First-principles data

DD-PBE0 on HSE06 geometries predicts that the V$_{N}$-Sc$_{Al}$ complex in wurtzite AlN (charge -1, spin 1, about Cs symmetry, nucleus: Al with 3 N at 1.92 to 1.94 Å, 2.87 Å from the atom with the most spin, mean of 2 alike) (remark: the isotropic part lacks core polarization) has an isotropic ²⁷Al hyperfine coupling a of 131 MHz and an axial ²⁷Al hyperfine coupling b (A∥ = a + 2b) of 8.91 MHz.

DFT-PBEsol predicts that intergranular diffusion of F along the Σ9 (221)[1$\bar{1}$0] symmetric tilt boundary in bcc W (remark: the same calculation in r2SCAN missed its lab check; may depend on the cell's width) has an activation energy including any defect formation (along [1-10]) of 1.66 eV and an activation energy including any defect formation (along [11-4]) of 1.93 eV.

DFT (r2SCAN) predicts that an O atom (bonded to 3 In and 1 Ga; 3.34 Å from the defect) at an O vacancy with one H 2.6 Å away (charge -1; as H on metal; the missing O was bonded to 2 In and 2 Zn; the metals nearest to the vacant site are In at 1.6 Å, In at 1.9 Å, Zn at 2.6 Å, Zn at 2.7 Å and Zn at 2.9 Å) in amorphous 5:1:6 indium-gallium-zinc oxide (remark: not checked against measurements; a learned potential made the glass; it may ionize in a larger cell; metals trap two of the electrons, and in HSE06 such forms are almost never as stable as charge +1; without the cell's charged background, about 0.2 eV higher per unit of positive charge; with the core hole its sign may differ) has an initial-state O 1s binding-energy shift (relative to its element's mean in the defect-free film) of 0.15 eV and an initial-state O 1s binding-energy shift (relative to the same atom without the defect) of -0.36 eV.

PBEsol on HSE06 geometries gives the point defect Rh$_{Ti}$ in rutile TiO$_{2}$ (space group No. 136) (charge +1, spin 1, about Cs symmetry, nucleus: Rh with 6 O at 1.82 to 1.99 Å, part of the defect and with the most spin) a net spin on the atom (in its Voronoi cell) of 0.922 electrons.

r²SCAN ΔSCF on HSE06 geometries predicts that a Si atom (bonded to 3 O at 1.61 to 1.62 Å and 1 Si at 2.35 Å; bonded to the added O; 0.1 Å into the Si from the Si/SiO2 interface at the channel's upper face) at interstitial O (charge 0; 1.4 Å into the amorphous SiO2 from the Si/SiO2 interface at the channel's upper face) in a stack of HfO$_{2}$ on Si(001) with an interfacial SiO$_{2}$ layer (remark: atoms' shifts narrowly missed their lab check; one small model of the interface; atoms move off their sites; the frozen core made Si's shifts 12% too large in test molecules) has a core-level Si 2p binding-energy shift (relative to the mean line inside the Si without the defect) of 2.51 eV.

r²SCAN+rVV10 predicts that the band of the O-H stretch of hydrogen-bonded OH bonded to Si (one mode per cell) at the reacting site before the step O-MoCl3(OH)* + H2O → O-MoCl2(OH)2* + HCl (earlier: MoCl5 binds at O-H and loses Cl as HCl, then H2O replaces the grafted group's Cl with OH, releasing HCl) on hydroxylated (101) face of α-cristobalite SiO$_{2}$ with 4.9 OH nm⁻² present as single silanols (1.6 nm² per periodic cell) has a mean length of the stretching bonds of 0.969 Å, a Cartesian force constant between the bond's two atoms (along the bond) of 45.8 eV/Å² and a hydrogen-bond length from H to O of 1.99 Å.

DFT (r2SCAN) predicts that Bi on N's site in VN (space group P-6m2) has a Bader charge of Bi of -0.26 e, a magnetic moment of Bi of 0 μB, a relaxation volume of 23.3 Å³, a shortest Bi-V distance of 2.33 Å and a shortest Bi-N distance of 2.71 Å.

PBE0-D3(BJ)//ωB97X-D3(BJ) predicts that the homogeneous gas-phase protolytic reaction between Ru(OH)Cl$_{3}$ and H$_{2}$O producing Ru(OH)$_{2}$Cl$_{2}$ and HCl (remark: the same calculation in ωB97M-V missed its lab check on transition metals' reaction enthalpies) has a reaction enthalpy at 298 K of 18.1 kJ/mol.

rev-vdW-DF2 predicts that SiH$_{3}$Cl(ads) → SiH$_{3}$(ads) + Cl(ads) on NiSi$_{2}$(111) (Si termination, Ni precoverage 15.6 nm⁻²) (slab cell with a surface area of 1.15 nm²) has a Si-Cl distance in the transition state (breaking bond) of 2.84 Å, a magnitude of the transition state's imaginary frequency (rigid slab) of 182 cm-1, a net Bader charge on the adsorbate in the transition state of -0.23 e and a zero-point correction to the forward barrier of -0.02 eV.

r²SCAN+rVV10//rev-vdW-DF2 predicts that the reaction cyclo[CH$_{2}$CH$_{2}$CHCHCHCHCHCH]* → cyclo[CH$_{2}$CHCHCHCHCHCHCH]* + H* on Al/Cu-terminated η2-CuAl(001) (axes b < c < a) (remark: the same calculation in rev-vdW-DF2 missed its lab check) has an activation barrier from the adsorbed reactant of 1.29 eV and an energy of the transition state relative to the gas-phase reactant of -1.52 eV.

DFT (r2SCAN) gives F on O's site in alpha-quartz GeO2 (space group P3121) (net spin 0 μB at charge +1 and 1 μB at charge 0) (remark: one charge is never the lowest (negative U); one vibration describes it poorly; from an extrapolated curve; such barriers missed their lab check, and real ones can be far lower) a classical capture barrier from the configuration-coordinate curves (electron capture at charge +1) of 0.26 eV, a Marcus capture barrier (electron capture at charge +1) of 0.26 eV and a Marcus capture barrier (hole capture at charge 0) of 0.40 eV.

TASK on r²SCAN geometries gives diamond (space group Fd-3m) doped with 1.56 at.% substitutional germanium on carbon sites (2.8×10²¹ atoms/cm³) (periodic dopants in the neutral charge state, lattice vectors of the r2SCAN-relaxed undoped host, spin-orbit effects omitted) (remark: not checked against measurements) a number of free carriers per dopant in the host's bands of 0.00.

hybrid DFT (HSE06) gives a near-interface V_O for SiO$_{2}$ on polar 4H-SiC faces, model 3 (2.3 Å inside the a-SiO$_{2}$ layer, measured from interface 2 with the C-face (000$\bar{1}$) of 4H-SiC, site bonded to 2 Si atoms) (remark: one site in one model; one charge is only metastable; this method missed its lab check; includes rebonding) a vertical level above valence band of 4H-SiC (charge +1 to 0) of 2.75 eV, a relaxation energy after the vertical transition (charge +1 to 0) of 3.46 eV and a mass-weighted displacement ΔQ between the charge states (+1/0) of 8.7 amu^½ Å.

DFT (r2SCAN) gives the Si$_{La}$-Hf$_{La}$ complex in A-La$_{2}$O$_{3}$ (charge state +2, 4-coordinated O site, C1 but close to Cs symmetry) a mean distance from Si to 4 O neighbours (for the defect's Si) of 1.659 Å and a net spin moment of 0 μB.

r²SCAN+rVV10 predicts that the band of the In-N stretch of N bonded to two C and In (mixed with the skeletal bend at N bonded to two C and In; one mode per cell) at the reacting site after the step SiMe3(NMe2) → SiMe3* + NMe2* on pristine InAs(110) (1.6 nm² per periodic cell) (remark: the product may have lower forms) has a mean length of the stretching bonds of 2.087 Å, a Cartesian force constant between the bond's two atoms (along the bond) of 10.9 eV/Å² and a share of the named motion in the band of 43 %.

RPBE//r²SCAN+rVV10 gives the reaction AlCl3(py)* + pyridine(g) → AlCl3(py)2* (py = pyridine) at a top Al atom (originally bonded to 3 O) on bare amorphous Al2O3 (1.11 nm² cell) (remark: not checked against measurements; a state may be metastable; crowded by its periodic images; one patch of a glass that a learned potential made) a reaction energy of the ligand's uptake of 0.57 eV.